[HSE06] AuIn2 (space group I4/mcm): computed band gap = 0.00 eV [experimental value: AuIn2 (Fm-3m): band gap = 0 eV (a metal, no gap)]
[HISS+SOC] ReWCr10 (space group P-1): density of states within about 0.4 eV of the Fermi level = 0.400 states/eV per atom
[r2SCAN] Pt3Ni2Au (space group P4/mmm): magnetic moment = 0.46 μB/atom
[MACE-MPA-0 (machine-learned potential)] MgYAu2 (space group P4/mmm): volume = 20.8 Å³/atom
[HSE06] Y5Ir4Ni (space group P4/mmm), (110) facet, 4.7 Å thick film (remark: doubtful): density of states within about 0.2 eV of the Fermi level = 0.389 states/eV per atom
[LDA] BaCaZn (space group I4mm): density of states within about 0.2 eV of the Fermi level = 0.811 states/eV per atom, mean Fermi velocity = 4.355 10⁵ m/s, shear modulus (Hill average) = 15.65 GPa, Young's modulus (Hill average) = 39.53 GPa, elastic constant C11 = 47.83 GPa, elastic constant C12 = 18.05 GPa
[MS-B86bl] ZrFe2OsB2 (space group Cmmm): volume = 11.4 Å³/atom
[r2SCAN+SOC] LaGa3 (space group C2/m), (001) surface, 13.9 Å film: density of states within about 0.2 eV of the Fermi level = 0.320 states/eV per atom
[HSE06] Mg2La3In4 (space group C2/m), (010) facet, 7.4 Å thick film (remark: doubtful: it includes the strain energy of another functional's geometry): surface energy = 0.99 J/m2
[PBEsol] AgSbS2 (space group Pnma), (100) facet, 9.3 Å thick film: electron affinity = 4.72 eV
[LDA] PdCu2Zn3 (space group P4/mmm): density of states within about 0.4 eV of the Fermi level = 0.278 states/eV per atom
[PBEsol] Co4NiCu (space group P-6), Zn substitutional on Cu, 1 out of 6: density of states within about 0.4 eV of the Fermi level = 1.040 states/eV per atom, spin polarisation near the Fermi level = -64.89 %, largest spin moment on one atom = 1.672 μB
[LDA] InGaSe3 (space group P21/m), Cd substitutional on In, 1 out of 8 (remark: doubtful: it includes the strain energy of another functional's geometry): substitution energy = 0.78 eV
[rVV10] CdHg2S3 (space group C2), neutral Hg vacancy, relative to the pure elements, supercell of 24 atoms: formation energy = 1.97 eV
[HSE06] Y5Sc4In4 (space group I4/m): density of states within about 0.4 eV of the Fermi level = 0.680 states/eV per atom
[LAK] Zr3Ti3Ge2Si (space group P-62m) (remark: doubtful: it includes the strain energy of another functional's geometry): formation energy = -0.79 eV/atom
[HSE06] TiRhPtZn (space group I-4m2), (100) facet, 8.0 Å thick film: work function = 4.53 eV
[PBEsol] CsCrTe2 (space group R-3m), neutral Te on the Cr site, relative to the pure elements, supercell of 28 atoms: formation energy = 1.29 eV
[r2SCAN] Sr2TlSbO6 (space group R-3), neutral Sr vacancy, supercell of 30 atoms: net spin moment of the cell = 2 μB, largest spin moment on one atom = 0.332 μB
[DD-RSH-CAM] MgV2O5 (space group Cmcm), Cd substitutional on vanadium, Cd doping level: 8.33%: computed gap between filled and empty levels = 2.330 eV, net spin moment of the cell = 9 μB, largest spin moment on one atom = 0.828 μB
[r2SCAN] FePt5Zn4 (space group P4/mmm), (101) facet, 11.1 Å thick film: work function = 4.38 eV
[r2SCAN+rVV10] ScMoC2 (space group P63/mmc), (11-20) surface, 4.7 Å film: density of states within about 0.2 eV of the Fermi level = 0.498 states/eV per atom
[HSE06] Ta (space group P63/mmc), (0001) facet, 5.0 Å thick film: density of states within about 0.2 eV of the Fermi level = 0.914 states/eV per atom
[WC] Ba7Sr4Ca, (10-10) film, approximately 12 Å thick, indexed in the ordered unit cell, with Rb on the outermost Ba sites: work function = 0.93 eV